Compound; Space group; Method; Result
BaLa₂Pd₉; #166; DFT-r2SCAN; volume 19.6 Å³/atom
ordered Rb₁.₅Li₀.₅ZnF₄; #164; DFT-r2SCAN; "energy above hull 83 meV/atom; cohesive energy 3.79 eV/atom; density 3.99 g/cm³"
CdSnBrCl3; Cmcm; r²SCAN+rVV10; "energy above hull 90 meV/atom; cohesive energy 2.85 eV/atom; density 4.13 g/cm³; formation energy with spin-orbit coupling -1.136 eV/atom"
Fr2Mn3Cl8; C2/m; r²SCAN+U+rVV10; net magnetic moment 0.00 μB/atom
CrLaP₂Ru; #119; DFT-r2SCAN; "field gradient Vzz (La) -4.80 ×10²¹ V/m²; field gradient's asymmetry (La) 0.00; quadrupole coupling size (La) 23.9 MHz; highest NQR line (La) 5.12 MHz; field gradient Vzz (Cr) 2.36 ×10²¹ V/m²; field gradient's asymmetry (Cr) 0.00"
CuO₇SrV₂; #62; r²SCAN shifted to the HSE06 gap; "refractive index at long wavelengths 1.98; electronic permittivity 3.93; refractive index at 589 nm 2.03; birefringence at long wavelengths 0.113; birefringence at 589 nm 0.115; Abbe number 31"
Au₃Ti₂; #129; DFT-r2SCAN; "mean Bader charge (Ti) 1.31 e; mean Bader charge (Au) -0.88 e"
Cu2HgGeTe2Se2; Fmm2; r²SCAN+rVV10; "elastic constant (C44) 28.7 GPa; elastic constant (C55) 31.0 GPa; elastic constant (C66) 14.5 GPa"